Simulation summary

- Mg<sub>5</sub>CdSSe<sub>5</sub> [P31m, no. 157]: SevenNet-0 (machine-learned potential) bulk modulus B 46 GPa
- Ba2Zn2O2SeTe [P3m1]: DFT-PBEsol bulk modulus B 52 GPa
- ZrNbMoIr [F-43m]: DFT-HSE06 bulk modulus B 229 GPa
- Ag<sub>8</sub>Sn [I4/mmm, no. 139]: PET-OMAD-S (machine-learned potential) bulk modulus B 105 GPa
- Zn<sub>5</sub>HgSe<sub>4</sub>Te<sub>2</sub> [P31m, no. 157]: Stillinger-Weber (force field) bulk modulus B 69 GPa
- Pt<sub>2</sub>NiCu<sub>5</sub> [P-4m2, no. 115]: DFT-PBEsol bulk modulus B 206 GPa
- MnFeCo<sub>2</sub>Ni<sub>6</sub> [P2<sub>1</sub>/m, no. 11]: MEAM (force field) bulk modulus B 191 GPa
- CoAl3 [P42/mnm]: DFT-PBEsol bulk modulus B 118 GPa
- Hf<sub>2</sub>IrSi<sub>2</sub> [P4/mbm, no. 127]: PET-MAD-S 1.6 (machine-learned potential) bulk modulus B 159 GPa
- ZrTi3Nb2Sb2 [I4mm]: PET-OMat-S (machine-learned potential) bulk modulus B 120 GPa
- ordered Zr<sub>0.6</sub>Ti<sub>0.4</sub>N [Immm, no. 71]: DFT-PBEsol bulk modulus B 275 GPa
- Y<sub>5</sub>TiN<sub>6</sub> [C2/m, no. 12]: PET-MAD-S 1.6 (machine-learned potential) bulk modulus B 161 GPa
- Ba<sub>2</sub>PdSn<sub>6</sub> [P-3m1, no. 164]: PET-OMAD-S (machine-learned potential) bulk modulus B 41 GPa
- Sr2TiO3F2 [P4/nmm]: SevenNet-l3i5 (machine-learned potential) bulk modulus B 90 GPa
- ordered Li<sub>2</sub>TlI<sub>0.5</sub>Cl<sub>2.5</sub> [I-42m, no. 121]: DFT-HSE06 bulk modulus B 18 GPa
- TiPtNiZn [I-4m2]: DFT-PBEsol bulk modulus B 198 GPa
- Sc<sub>2</sub>Pd<sub>3</sub>Al [P-3m1, no. 164]: DFT-PBEsol bulk modulus B 137 GPa
- AgZn2TlS4 [I-42m]: DFT-PBEsol bulk modulus B 67 GPa
- SrPb<sub>4</sub>Se<sub>5</sub> [Immm, no. 71]: PET-OMAD-S (machine-learned potential) bulk modulus B 47 GPa
- SrCdH<sub>4</sub>F<sub>8</sub> [F222, no. 22]: DFT-PBEsol bulk modulus B 58 GPa
- BaEu<sub>2</sub>Cu<sub>6</sub>Al<sub>3</sub> [C2/m, no. 12]: PET-OMat-S (machine-learned potential) bulk modulus B 54 GPa
- RbKNaSb [F-43m, no. 216]: DFT-PBEsol bulk modulus B 16 GPa
- CaLa2Ni4Ga2 [C2/m]: DFT-PBEsol bulk modulus B 85 GPa
- ordered GaTe<sub>0.5</sub>S<sub>2.5</sub> [P1, no. 1]: DFT-r2SCAN bulk modulus B 22 GPa
- BaPbCl<sub>4</sub> [P4/mmm, no. 123]: DFT-PBEsol bulk modulus B 38 GPa
- Ta<sub>4</sub>Mn<sub>6</sub>NiAu [P-3m1, no. 164]: DFT-PBEsol bulk modulus B 269 GPa
- Mg3Cd3SSe5 [Cm]: SevenNet-0 (machine-learned potential) bulk modulus B 46 GPa
- rhombohedral KNbO3 [R3m]: DFT-PBEsol bulk modulus B 133 GPa [experimental value: KNbO3 (orthorhombic, Amm2): bulk modulus 143 GPa (300 K, isothermal, Murnaghan fit to 12 GPa, high-pressure X-ray diffraction)]
- CoPt8 [I4/mmm]: EAM (force field) bulk modulus B 288 GPa
- Ti<sub>3</sub>Fe<sub>5</sub>RuGe<sub>3</sub> [Imm2, no. 44]: DFT-HSE06 bulk modulus B 243 GPa
- PdPt<sub>3</sub>Te<sub>5</sub>Se<sub>3</sub> [R3, no. 146]: MACE-MPA-0 (machine-learned potential) bulk modulus B 74 GPa
- rutile-type iridium oxide: DFT-PBEsol bulk modulus B 300 GPa